First-principles data

1. RuO3* → RuO2* + O* on Ru(0001): rev-vdW-DF2 (remark: the saddle has no imaginary mode on a rigid slab) TS Ru···O distance (bond cleavage) 2.14 angstrom, net QTAIM charge on the adsorbate in the transition state -1.40 e, ΔE_ZPE‡ for the forward reaction -0.03 eV